Calculated properties

When an interstitial Ru atom (Ru_{i}) in 4H-SiC (most stable geometry for each charge state) is calculated with HSE (remark: not checked against measurements), the (-/+) defect level above the top of the valence band is 2.22 eV, the pressure coefficient of the (+1/-1) charge transition level with respect to the valence band edge is 16 meV/GPa and the d[EC − ε(+1/-1)]/dP is -14 meV/GPa.
We ran r2SCAN with HSE06 band edges + a polaron self-interaction correction on an interstitial Ti atom (Ti_{i}) in zeta-Nb2O5 (remark: a lower state may be missing; less sure for a partly filled d or f shell; the host's gap is unsure) and found that its (3+/4+) defect level above the top of the valence band is 3.15 eV and its (3+/4+) defect level below the bottom of the conduction band is 0.91 eV.
We ran r2SCAN+rVV10 on Se-site Ge in free-standing 2H-WSe2 single layer (remark: such values missed their lab check) and found that its (2-/-) defect level above the top of the valence band is 1.97 eV, its (2-/-) defect level below the bottom of the conduction band is -0.27 eV and its defect level ε(-1/-2) with respect to the vacuum level is -3.38 eV.
We ran HSE on Ca on In's site in InAl7N8 [Cm] (an ordered alloy) (remark: a lower state may be missing; the host's gap may be too narrow; not checked against measurements) and found that its (0/+) defect level above the top of the valence band is 0.46 eV, its (0/+) defect level below the bottom of the conduction band is 4.09 eV, its (-/0) defect level above the top of the valence band is 1.15 eV and its (-/0) defect level below the bottom of the conduction band is 3.40 eV.
We ran DD-RSH-CAM on a Sn-on-Te substitution (Sn_{Te}) in zinc-blende CdTe (remark: spin-orbit coupling matters here, and is left out) and found that its (0/2+) defect level above the top of the valence band is 0.78 eV, its (0/2+) defect level below the bottom of the conduction band is 1.18 eV, its (-/0) defect level above the top of the valence band is 1.16 eV and its (-/0) defect level below the bottom of the conduction band is 0.81 eV.
When a Pb-on-Si substitution (Pb_{Si}) in β-Si3N4 [P63/m] (total spin moment of 0 μB in the 0 charge state and 1 μB in the -1 charge state) is calculated with HSE (remark: one charge is never the lowest (negative U)), the (-/0) defect level above the top of the valence band is 4.01 eV and the (-/0) defect level below the bottom of the conduction band is 1.76 eV.
When Cd on Ga's site in zinc-blende GaAs [F-43m] is calculated with DD-RSH-CAM (remark: spin-orbit coupling matters here, and is left out; may be too deep; this method missed its lab check), the (-/0) defect level above the top of the valence band is 0.29 eV and the (-/0) defect level below the bottom of the conduction band is 1.28 eV. Experiment gives GaAs (F-43m) a defect level above the valence band of 0.03 eV (for Cd, simple acceptor) and a defect level above the valence band of 34.7 meV, or 0.0347 eV (for Cd, acceptor on Ga site).
When a Mg-on-As substitution (Mg_{As}) in alpha-As2Te3 (at the 4i position with 6 Te nearest neighbours at 2.88 Å on average) is calculated with DD-RSH-CAM + a hydrogenic model with r2SCAN's band mass (remark: spin-orbit coupling matters here, and is left out; this method missed its lab check), the (-/0) defect level above the top of the valence band is 0.00 eV and the (-/0) defect level below the bottom of the conduction band is 0.60 eV.
We ran HSE on C on B's site beside C on N's site in free-standing monolayer h-BN (remark: the electrons may not be bound; such values missed their lab check) and found that its (-/0) defect level above the top of the valence band is 6.01 eV and its defect level ε(0/-1) with respect to the vacuum level is -0.56 eV.
When interstitial Pd in cubic Y2O3 [Ia-3] is calculated with G0W0 from r2SCAN + r2SCAN relaxation energies (remark: a lower state may be missing; less sure for a partly filled d or f shell; the host's gap may be too narrow; not converged with the cell's size; not checked against measurements), the (0/+) defect level above the top of the valence band is 3.05 eV and the (2-/0) defect level above the top of the valence band is 5.14 eV.
We ran DD-r2SCAN on N on O's site next to N on O's site in wurtzite ZnO [P63mc] (in its lowest form at each charge) (remark: the pair may not be bound; its two charges lie on unlike sites or axes; not checked against measurements) and found that its (2-/-) defect level above the top of the valence band is 2.80 eV, its pressure coefficient of the (-1/-2) charge transition level with respect to the valence band edge is 8 meV/GPa and its d[EC − ε(-1/-2)]/dP is 7 meV/GPa.
We ran r²SCAN on a Mg-on-Hf substitution (Mg_{Hf}) in monoclinic HfO2 (total spin moment of 1 μB in the +1 charge state and 0 μB in the 0 charge state) (remark: the same atoms are lower as another defect; this method missed its lab check) and found that its (0/+) defect level above the top of the valence band is 0.17 eV and its (0/+) defect level below the bottom of the conduction band is 4.42 eV.